Task: estimate the r2SCAN meta-GGA result for Ra2CeO4 [Pbam, no. 55].
Answer: a-axis hole effective mass 2.7 m_0, mh* (∥ c) 4.5 m_0 and hole effective mass along [010] 6.3 m_0

Q: What does r2SCAN+rVV10 give for C6H4O2NI [P2_1, no. 4]?
A: The hole effective mass along [010] is 1.9 m_0 and the a-axis hole effective mass is 6.2 m_0.

Q: What does r2SCAN+rVV10 give for C15H20BrNO3 [P2_1, no. 4]?
A: The hole effective mass along [010] is 4.5 m_0 and the hole mass 13° off [101] is 25 m_0.

Task: estimate the r2SCAN+rVV10 result for C2H4N6O4 [P-1].
Answer: hole mass 16° off [1−10] 27 m_0

Task: estimate the r2SCAN+rVV10 result for KNaCuBr3 [P2_1/m, no. 11].
Answer: hole effective mass along [010] 1.8 m_0

Q: What does r2SCAN+rVV10 give for HgGe2Br4 [Cm, no. 8]?
A: The hole effective mass mh* at 2° from [100] is 0.94 m_0, the hole effective mass at 2° from the normal to the ab plane is 3.4 m_0 and the hole effective mass along [010] is 4.4 m_0.

Q: What does r2SCAN meta-GGA give for Sr3(BO3)2 [Pnnm, no. 58]?
A: The mh* (∥ c) is 1.8 m_0, the hole effective mass along [010] is 6.1 m_0 and the a-axis hole effective mass is 6.6 m_0.

Task: estimate the r2SCAN meta-GGA result for PdP2 [C2/c].
Answer: hole effective mass at 29° from the normal to the ab plane 0.39 m_0, hole effective mass along [010] 0.66 m_0 and hole effective mass mh* at 29° from [100] 7.3 m_0

Q: What does r2SCAN+rVV10 give for RbCeSiS4 [P2_1, no. 4]?
A: The hole effective mass along [010] is 25 m_0.

Q: What does r2SCAN meta-GGA give for LiN2HO6 [C2/c, no. 15]?
A: The hole effective mass mh* at 2° from [100] is 3.1 m_0, the hole effective mass along [010] is 6.2 m_0 and the hole effective mass at 2° from the normal to the ab plane is 33 m_0.

Task: estimate the r2SCAN meta-GGA result for xenotime YPO4 [I41/amd].
Answer: hole effective mass in the ab plane 2.3 m_0 and mh* (∥ c) 8.3 m_0

Q: What does r2SCAN+rVV10 give for CaMg2Br6 [C2/m, no. 12]?
A: The hole mass 18° off [10−1] is 0.57 m_0, the hole effective mass along [010] is 3.9 m_0 and the hole mass 23° off [101] is 4.2 m_0.

Q: What does r2SCAN meta-GGA give for PbFePtO6 [P-3]?
A: The hole effective mass in the ab plane is 4.3 m_0 and the mh* (∥ c) is 9.4 m_0.

Q: What does r2SCAN meta-GGA give for Y2MgRhO6 [P2_1/c, no. 14]?
A: The hole effective mass along [010] is 3.5 m_0, the hole effective mass mh* at 14° from [100] is 7.3 m_0 and the hole effective mass at 14° from the normal to the ab plane is 24 m_0.

Q: What does r2SCAN meta-GGA give for Sr2ScSbO6 [I4/m]?
A: The hole effective mass in the ab plane is 3.0 m_0 and the mh* (∥ c) is 1.2 m_0.

Q: What does r2SCAN meta-GGA give for SrEu2Ti2O7 [I4/mmm]?
A: The hole effective mass in the ab plane is 24 m_0.

Task: estimate the r2SCAN meta-GGA result for BaZr(AsO4)2 [P-3].
Answer: hole effective mass in the ab plane 4.3 m_0 and mh* (∥ c) 7.1 m_0

Task: estimate the r2SCAN+rVV10 result for KTcBr5 [P-1, no. 2].
Answer: hole mass 13° off [110] 1.7 m_0 and hole mass 15° off [1−10] 2.5 m_0

Q: What does r2SCAN+rVV10 give for Cd3AsBrCl2 [Pm, no. 6]?
A: The hole effective mass along [010] is 0.14 m_0, the hole effective mass at 11° from the c axis is 2.2 m_0 and the m* of holes at 11° from the normal to (100) is 5.0 m_0.

Task: estimate the r2SCAN+rVV10 result for K2BaCdBiSb [Pmc21].
Answer: a-axis hole effective mass 0.37 m_0, mh* (∥ c) 0.63 m_0 and hole effective mass along [010] 5.7 m_0

Q: What does r2SCAN+U give for NiCo3O8 [C2/m, no. 12]?
A: The m* of holes at 6° from the normal to (100) is 3.9 m_0, the hole effective mass along [010] is 8.5 m_0 and the hole effective mass at 6° from the c axis is 10 m_0.

Task: estimate the r2SCAN+rVV10 result for OsO4 [C2/c, no. 15].
Answer: hole effective mass along [010] 4.5 m_0, hole effective mass at 15° from the normal to the ab plane 5.4 m_0 and hole effective mass mh* at 15° from [100] 7.3 m_0

Task: estimate the r2SCAN meta-GGA result for CdAl2SiO6 [C2/c, no. 15].
Answer: hole mass 16° off [10−1] 7.7 m_0, hole mass 10° off [101] 15 m_0 and hole effective mass along [010] 45 m_0

Task: estimate the r2SCAN meta-GGA result for SrBiCuS3 [Pnma].
Answer: hole effective mass along [010] 1.0 m_0, a-axis hole effective mass 2.2 m_0 and mh* (∥ c) 4.1 m_0